* C$_2$TaW, (11-20) surface slab, about 7 Å thick, with Ti for the outermost Ta: PBEsol avg. NN distance r$_{NN}$ 2.094 Å, z$_{max}$ − z$_{min}$ of the atomic positions 5.795 Å, nearest-neighbour distance from a substitution site to the rest of the slab 1.994 Å
* P$_2$YZr (10-10) surface (No. 166), 7.7 Å film: HSE06 (remark: doubtful: it includes the strain energy of another functional's geometry) surface formation energy 2.0 J/m^2